Simulation summary

- Sc4RhPd3 [P4/mmm], In substituting for Pd (next to 6 Pd and 8 Sc), 1 in 12: PBEsol substitution energy E_sub 1.1 eV
- FrRb2Br3 [No. 164]: PET-MAD-S 1.6 (machine-learned potential) V/N 45 Å^3/atom
- Zn3SSe2 [Cc], I substituting for S, 1 in 6: LDA (remark: doubtful: it includes the strain energy of another functional's geometry) substitution energy E_sub 2.4 eV
- pseudowollastonite-type SrSiO3, manganese-on-silicon substitution (site 2 of 2), 1-in-6 replacement: HSE06 lattice constant a 12.47 Å, lattice parameter b 7.246 Å, length of lattice vector c 10.87 Å, average distance from the impurity site to the 4 nearest atoms 1.769 Å, volume change per atom 1.464 %
- Sr2Rh4AgSn3 [No. 115], neutral rhodium-site vacancy (site 1 of 3), cell size N_atoms = 30: r2SCAN DOS near EF (about ±0.4 eV) 0.496 states/eV per atom
- LaCoIrGe2(100) slab [No. 119], 8.2 Å thick layer: PBEsol γ_surf 1.6 J/m²
- Ca3IrAl3Si2, (10-10) film, roughly 12 angstroms thick, using the ordered phase's crystallographic axes: BLYP work function φ 2.0 eV
- LuAlLa6O2 [No. 51]: MACE-MPA-0 (machine-learned potential) ΔHf -1.3 eV per atom